PET-OMAD-S (machine-learned potential) gives the tantalum molybdenum nitride Ta$_2$MoN$_3$ (P$\bar{6}$2m, No. 189) a wavenumber of the lowest-lying optical phonon at the Brillouin zone centre (negative if imaginary) of 176.2 1/cm.
PET-OMat-S (machine-learned potential) predicts that SnCd$_4$S$_3$Te$_2$ (R3m, No. 160) has a wavenumber of the lowest-lying optical phonon at the Brillouin zone centre (negative if imaginary) of -34.93 1/cm.
MACE-MPA-0 (machine-learned potential) predicts that Sr2ScO3Cl (P4/nmm) has a wavenumber of the lowest-lying optical phonon at the Brillouin zone centre (negative if imaginary) of 21.69 1/cm.
DFT-PBEsol predicts that the Hf-Co-Al compound Hf$_2$Co$_3$Al (P6$_3$/mmc, No. 194) has a wavenumber of the lowest-lying optical phonon at the Brillouin zone centre (negative if imaginary) of 51.50 1/cm.
PET-OMat-S (machine-learned potential) gives the magnesium chromium oxide Mg$_2$Cr$_2$O$_7$ (C2/m, No. 12) a wavenumber of the lowest-lying optical phonon at the Brillouin zone centre (negative if imaginary) of 119.8 1/cm.
PET-OMat-S (machine-learned potential) gives the Hf-Au-Al compound HfAuAl (P$\bar{6}$m2, No. 187) a wavenumber of the lowest-lying optical phonon at the Brillouin zone centre (negative if imaginary) of 76.55 1/cm.
DFT-PBEsol predicts that the Cr-Co compound CrCo$_3$ (I4/mmm, No. 139) (remark: doubtful) has a wavenumber of the lowest-lying optical phonon at the Brillouin zone centre (negative if imaginary) of 200.8 1/cm.
PET-MAD-S 1.6 (machine-learned potential) gives the scandium gold selenide Sc$_4$AuSe$_3$ (P2/c, No. 13) a wavenumber of the lowest-lying optical phonon at the Brillouin zone centre (negative if imaginary) of 30.26 1/cm.
PET-OMat-S (machine-learned potential) predicts that Rh8Sn (I4/mmm) has a wavenumber of the lowest-lying optical phonon at the Brillouin zone centre (negative if imaginary) of 114.8 1/cm.
PET-OMat-S (machine-learned potential) gives the Ta-W-Mo compound Ta$_2$W$_3$Mo$_2$ (R$\bar{3}$m, No. 166) a wavenumber of the lowest-lying optical phonon at the Brillouin zone centre (negative if imaginary) of 132.0 1/cm.
PET-OMat-S (machine-learned potential) gives NbHf$_3$C$_2$Si$_2$ (P3m1, No. 156) a wavenumber of the lowest-lying optical phonon at the Brillouin zone centre (negative if imaginary) of 68.26 1/cm.
DFT-PBEsol predicts that LaFeSn3 (I4mm) has a wavenumber of the lowest-lying optical phonon at the Brillouin zone centre (negative if imaginary) of 77.69 1/cm.